Task: estimate the r2SCAN meta-GGA result for Rh3Zn4 (R-3).
Answer: average volume per atom 13.3 Å3/atom

Task: estimate the r2SCAN meta-GGA result for Ba2Zr6N9 (P-1, No. 2).
Answer: total magnetic moment per atom 0.00 Bohr magnetons per atom

Q: What does r²SCAN+U give for Al4Mo2O9 (P-3c1, No. 165)?
A: The mass per unit volume is 5.11 g/cm3 and the energy above the lowest-energy combination of other phases is 61 meV/atom.

Task: estimate the RPBE result for the (100) face of Pd6TlBi11 (Cm, No. 8).
Answer: *COOH adsorption energy ΔE from RPBE 0.26 eV, *HCOO adsorption energy ΔE from RPBE -0.56 eV and E_ads(COOH) − E_ads(HCOO) (RPBE) 0.82 eV

Task: estimate the HSE06 hybrid DFT result for Cs11Sb3O13 (P-1, No. 2).
Answer: calculated minimum direct band gap 2.29 eV

Task: estimate the r2SCAN meta-GGA result for CsCo2Al9 (P6/mmm).
Answer: shear modulus of elasticity 51 GPa and E 126 GPa

Q: What does PET-MAD give for the (021) face of C49 ZrSi2?
A: The MLIP molecular adsorption energy of N2 (MLIP-relaxed structures) is -0.14 eV.

Q: What does r2SCAN meta-GGA give for TiSi5N8 (Pm, No. 6)?
A: The formation energy is -1.27 eV/atom.

Task: estimate the r2SCAN meta-GGA result for Tm2ZrNi2 (C2/m, No. 12) (remark: 4f moments left out).
Answer: total magnetic moment per atom 0.07 Bohr magnetons per atom

Q: What does r²SCAN+U give for LiNi3W4O16 (P-1, No. 2)?
A: The maximum local moment m_max is 1.65 μ_B, the saturation magnetization is 0.23 T, the magnitude of the spin polarisation of the Fermi-level density of states is 100 % and the E(lowest non-FM order) − E(FM) is 10 meV per magnetic atom.

Task: estimate the r2SCAN meta-GGA result for the (001) face of Cs4Ga2(NH2)(OH)2F7 (P1, No. 1).
Answer: surface energy γ 0.25 J m-2

Q: What does r2SCAN meta-GGA give for a neutral vacant N site in Sc8Zr7N6 (R-3m, No. 166) (in the nitrogen-rich limit)?
A: The E_form is 4.73 eV.